Simulation summary

1. bare Co(0001), ordered monolayer of the alkyne C14H26 (R-C≡CH → RCC* + ½ H2, R = dodecyl), 3.81 molecules per nm², 1 per cell: r2SCAN+rVV10 on rev-vdW-DF2 geometries (remark: not checked against measurements; uncertain by about 0.2 μB) change in slab spin moment due to the molecular overlayer (ferromagnetic state) -0.3 μB per molecule
2. clean Ni(111), ordered monolayer of the thiol C2H6S (R-SH → RS* + ½ H2, R = ethyl), 4.81 molecules per square nanometre, with 1 in the computational cell: optB88-vdW on rev-vdW-DF2 geometries (remark: not checked against measurements; uncertain by about 0.2 μB) change in slab spin moment due to the molecular overlayer (ferromagnetic state) -0.4 μB per molecule